Simulation summary

harmonic transition-state theory on rev-vdW-DF2 run on reaction Ru(C6H6)(chd)* + O* → Ru(C6H6)* + cyclo[CH(O)CH2CH2CHCHCH]* on Ru(10-11), chd: 1,3-cyclohexadiene (remark: this method missed its lab check on barriers; an adsorbate's ring lies on the surface, and has nearly left its metal; the path may rise further; only an estimate, as no saddle converged) finished: log10 of the backward rate constant in s⁻¹ (300 °C, per site at unit coverages) = -16.8
PW6B95-D3(BJ)//ωB97X-D3(BJ) run on initial complex formed between MoCl5 and CH3CH2OH in the gas phase before protolytic cleavage to Mo(CH3CH2O)Cl4 and HCl, spin doublet (remark: not checked against measurements) finished: enthalpy at 298 K relative to the separated reactants = -70.3 kJ/mol
harmonic transition-state theory on RPBE//rev-vdW-DF2 run on the reaction Ni(CO)4* → Ni(CO)3* + CO* on Si-terminated NiSi2(111) precovered with 15.6 Ni per nm², 1.15 nm² cell (remark: the saddle is mainly another motion than the bond's breaking) finished: log10 of the backward rate constant in s⁻¹ (300 °C, per site at unit coverages) = -12.1, log10 of the reaction probability per collision from the gas (300 °C) = -7.5
rev-vdW-DF2//r2SCAN+rVV10 run on (111) surface of germanium with every outermost atom terminated by a single hydrogen atom, etch step (*Ge)GeH2(OH) + H2O(g) → *GeH + GeH2(OH)2(g) (H2O breaking the last Ge-Ge back bond), lateral cell size: 1.25 nm² (remark: r2SCAN+rVV10 missed its lab check on barriers) finished: activation barrier (from the adsorbed state) = 1.41 eV, transition-state energy (relative to the separated reactants) = 1.10 eV, reverse barrier (from the adsorbed products) = 0.95 eV